Calculated properties

| Crystal | Space group | Case | Method | Calculated band gap [eV] |
|---|---|---|---|---|
| HgBeSi2As4 | I-4 | - | HSE12s | 1.69 |
| calcium fluorotitanate (CaTiF6) | Fm-3m | (001) biaxial strain, ε = +2% | hybrid DFT (HSE06) | 6.94 |
| GaIn5Sb5As | P3m1 | (0001) biaxial strain, ε = +0.75% | N12 | 0.00 |
| PdFeTi2Sb2 | I-42d | at 5 gigapascals | hybrid DFT (HSE06) | 1.19 |
| Mg4Y3Sr | P4/mmm | - | hybrid DFT (HSE06) | 0.00 |
| chromium(III) oxide chloride (CrOCl) | - | atomically thin sheet, εyy = +1%, other strain components zero, y in-plane and ⊥ shortest lattice vector | hybrid DFT (HSE06) | 3.41 |
| Mg3Sb2O8 | Cmce | - | hybrid DFT (HSE06) | 3.43 |
| V2MgB6 | P6/mmm | - | HSE03 | 0.00 |